## CdS3SeZn3 (Pmm2)
DFT-HSE06 results
calculated band gap: 2.6 eV

## AgAuSn (I4mm)
HISS results
calculated band gap: 0.0 eV

## GePt2SiTi2 (R3m), -2.25% strain along the [0001] axis, no transverse cell relaxation
DFT-PBEsol results
calculated band gap: 0.8 eV

## C2Ti2V (R-3m)
DFT-HSE06 results
calculated band gap: 0.0 eV

## O6Pd3Zn (Cmmm)
DFT-HSE06 results
calculated band gap: 1.1 eV

## N4NbRuZr2 (Pmm2)
r²SCAN+rVV10 results
calculated band gap: 0.0 eV

## phosphorus trichloride (PCl3) (P63)
HSE06+D3 results
calculated band gap: 5.4 eV

## cristobalite-type NOP (I212121), biaxially strained by -3% in the (010) plane
HSEsol results
calculated band gap: 6.4 eV

## BaMg4La (F-43m)
AM05 results
calculated band gap: 0.0 eV

## BrI2La (Cmcm), biaxially strained by -3% in the (010) plane
r²SCAN+D4 results
calculated band gap: 2.5 eV

## alpha-tin monosulfide, pressurized to 3 GPa
DFT-HSE06 results
calculated band gap: 0.9 eV
experimental value: SnS (orthorhombic, Pnma) at ambient pressure: band gap = 1.08 eV (single crystal, 300 K, indirect, optical absorption)

## wurtzite GeSi (P63mc), +2.4% shear deformation between [11-20] and [0001]
GFN1-xTB (tight binding) results
calculated band gap: 0.4 eV
experimental value: Si0.5Ge0.5 (alloy, amorphous): optical gap = 1.43 eV (film, hydrogenated a-Si,Ge:H, about 50 at.% Ge, magnetron sputtered, Tauc plot)